crystal & space group & case & method & hole eff. mass (directional harmonic avg.) [m_0] & ΔE vs. the undeformed cell [meV/atom] & ⟨σ_∥⟩ (tension positive) [GPa] \\
\hline
InAlO3 & R3c & -1% biaxial strain in the (0001) plane & GGA-PBEsol & 2.307 & 3.006 & -4.778 \\